formula; symmetry; functional; result
Cd7Mg8O16Pb; P-1; a learned potential, harmonic, on a structure that the potential relaxed and DFT didn't; "MLIP-predicted lowest ω_opt(Γ) (< 0 if imaginary) 81 cm⁻¹; highest zone-centre mode wavenumber from an ML force field neglecting LO/TO splitting 543 cm⁻¹; lowest vibrational wavenumber among modes that double the unit cell (machine-learned force field, negative when imaginary) 62 cm⁻¹; wavenumber of the largest imaginary mode from a machine-learned force field (written as negative, 0 if absent) 0 cm⁻¹; phonon ω_max (MLIP) 627 cm⁻¹; ⟨ωph⟩ (ML potential) 297 cm⁻¹"
Ca2Mn3O8; C2/m; a learned potential, harmonic, on a structure that the potential relaxed and DFT didn't; "MLIP-predicted lowest ω_opt(Γ) (< 0 if imaginary) 198 cm⁻¹; highest zone-centre mode wavenumber from an ML force field neglecting LO/TO splitting 686 cm⁻¹; lowest vibrational wavenumber among modes that double the unit cell (machine-learned force field, negative when imaginary) 83 cm⁻¹; wavenumber of the largest imaginary mode from a machine-learned force field (written as negative, 0 if absent) 0 cm⁻¹; phonon ω_max (MLIP) 720 cm⁻¹; ⟨ωph⟩ (ML potential) 400 cm⁻¹"
IrN12Zr23; Pmm2; a learned potential, harmonic, on a structure that the potential relaxed and DFT didn't; "MLIP-predicted lowest ω_opt(Γ) (< 0 if imaginary) 31 cm⁻¹; highest zone-centre mode wavenumber from an ML force field neglecting LO/TO splitting 566 cm⁻¹; lowest vibrational wavenumber among modes that double the unit cell (machine-learned force field, negative when imaginary) 28 cm⁻¹; wavenumber of the largest imaginary mode from a machine-learned force field (written as negative, 0 if absent) 0 cm⁻¹; phonon ω_max (MLIP) 566 cm⁻¹; ⟨ωph⟩ (ML potential) 289 cm⁻¹"
CGa8O28Si7; P1; a learned potential, harmonic, on a structure that the potential relaxed and DFT didn't; "MLIP-predicted lowest ω_opt(Γ) (< 0 if imaginary) 94 cm⁻¹; highest zone-centre mode wavenumber from an ML force field neglecting LO/TO splitting 1231 cm⁻¹; lowest vibrational wavenumber among modes that double the unit cell (machine-learned force field, negative when imaginary) 67 cm⁻¹; wavenumber of the largest imaginary mode from a machine-learned force field (written as negative, 0 if absent) 0 cm⁻¹; phonon ω_max (MLIP) 1272 cm⁻¹; ⟨ωph⟩ (ML potential) 507 cm⁻¹"
N16SiTi7Zn8; P1; a learned potential, harmonic, on a structure that the potential relaxed and DFT didn't; "MLIP-predicted lowest ω_opt(Γ) (< 0 if imaginary) 123 cm⁻¹; highest zone-centre mode wavenumber from an ML force field neglecting LO/TO splitting 832 cm⁻¹; lowest vibrational wavenumber among modes that double the unit cell (machine-learned force field, negative when imaginary) 82 cm⁻¹; wavenumber of the largest imaginary mode from a machine-learned force field (written as negative, 0 if absent) 0 cm⁻¹; phonon ω_max (MLIP) 920 cm⁻¹; ⟨ωph⟩ (ML potential) 405 cm⁻¹"
Ca2HgS4Zn; I-42m; a learned potential, harmonic, on a structure that the potential relaxed and DFT didn't; "MLIP-predicted lowest ω_opt(Γ) (< 0 if imaginary) 44 cm⁻¹; highest zone-centre mode wavenumber from an ML force field neglecting LO/TO splitting 310 cm⁻¹; lowest vibrational wavenumber among modes that double the unit cell (machine-learned force field, negative when imaginary) 21 cm⁻¹; wavenumber of the largest imaginary mode from a machine-learned force field (written as negative, 0 if absent) 0 cm⁻¹; phonon ω_max (MLIP) 366 cm⁻¹; ⟨ωph⟩ (ML potential) 189 cm⁻¹"
ScNbGe; P4/nmm; a learned potential, harmonic, on a structure that the potential relaxed and DFT didn't; "MLIP-predicted lowest ω_opt(Γ) (< 0 if imaginary) 125 cm⁻¹; highest zone-centre mode wavenumber from an ML force field neglecting LO/TO splitting 280 cm⁻¹; lowest vibrational wavenumber among modes that double the unit cell (machine-learned force field, negative when imaginary) 57 cm⁻¹; phonon ω_max (MLIP) 280 cm⁻¹"